Calculated properties

Compound, Method, Nearest surface Hf distance from adsorbate H [Å], Nearest surface Hf distance from adsorbate N [Å], Length of the longest Hf-N bond within the adsorbed species [Å], Length of the longest C-N bond within the adsorbed species [Å], Length of the longest Hf-C bond within the adsorbed species [Å], C–C bond distance in the adsorbate [Å]
Hf(N(CH3)2)3Cp adsorbed on Si-terminated HfSi(210) (axes b < c < a), rev-vdW-DF2, 2.31, 2.36, 2.30, 1.49, 2.83, 1.42